Computed values

PBEsol on HSE06 geometries predicts that B on Al's site next to Mg on Al's site in wurtzite AlN (space group P63mc) (charge 0, spin 1/2, about Cs symmetry, nucleus: N with 1 B at 1.47 Å, 2 Al at 1.90 to 1.91 Å and 1 Mg at 2.12 Å, 3.26 Å from the atom with the most spin) (remark: the sign means little, as η is near 1) has a quadrupole coupling eQVzz/h of ¹⁴N of 0.87 MHz.
hybrid DFT (HSE06) predicts that a N vacancy next to Be substituting for B in h-boron nitride (space group P63/mmc) (at the measured lattice, charge +1, spin 1/2, about Cs symmetry, nucleus: N with 3 B at 1.38 to 1.48 Å, 1.38 Å from the atom with the most spin, mean of 2 alike, the higher in isotropic coupling's size of 2 such) (remark: this charge is never the stable one; the sign means little, as η is near 1) has a quadrupole coupling eQVzz/h of ¹⁴N of 0.55 MHz and a field-gradient asymmetry η of 0.92.
r²SCAN on HSE06 geometries predicts that Mo substituting for Ga in hexagonal gallium mononitride (charge +1, spin 1, about C3v symmetry, nucleus: N with 4 Ga at 1.94 to 1.95 Å, 4.98 Å from the atom with the most spin, mean of 3 alike) has a quadrupole coupling eQVzz/h of ¹⁴N of 0.17 MHz and a net spin on the atom (in its Voronoi cell) of 0.004 electrons.
r²SCAN on HSE06 geometries gives Nb substituting for Si in beta-trisilicon tetranitride (space group P63/m) (charge -1, spin 1, about Cs symmetry, nucleus: N with 2 Si at 1.66 to 1.67 Å and 1 Nb at 2.02 Å, 2.02 Å from the atom with the most spin, mean of 2 alike) a quadrupole coupling eQVzz/h of ¹⁴N of 1.24 MHz and a net spin on the atom (in its Voronoi cell) of 0.091 electrons.